crystal; symmetry; system; functional; remark; result
FHfN; No. 123; -; r2SCAN+rVV10; -; net moment 0.0 μB per atom
thorium hafnium oxide (Th3HfO8); No. 14; -; r2SCAN; -; net moment 0.0 μB per atom
scandium hafnium tantalum silicide (Sc2Hf2TaSi3); No. 63; (001) facet; PBEsol; -; work function 3.2 eV
silver beryllium aluminum oxide (Ag8BeAl7O16); No. 166; -; r2SCAN; -; volume 11 Å³ per atom
europium platinum silicide (EuPt2Si2); No. 139; (100) facet; r2SCAN; -; work function 3.9 eV
Ti2SnSeS4; P21/c; -; r2SCAN+rVV10; -; bulk modulus 36 GPa
magnesium beryllium sulfide (MgBe2S3); No. 9; -; HSE06; -; energy of formation -1.3 eV per atom
Ga2Ge3O14SnSr3; No. 150; -; G0W0 with spin-orbit coupling; -; calculated band gap 5.2 eV
Al6Ca4O14 (10-11); No. 160; -; r2SCAN; may be polar; surface energy 1.5 J/m²
ScMo2N3; R32; (11-23) surface; r2SCAN; -; surface energy 2.6 J/m²
nickel aluminum oxide (Ni5Al2O8); No. 71; (112) facet; r2SCAN+U; may be polar; surface energy 1.9 J/m²
Li8Ba3Ca3Si4N12; P2; -; r2SCAN+rVV10; -; net moment 0.0 μB per atom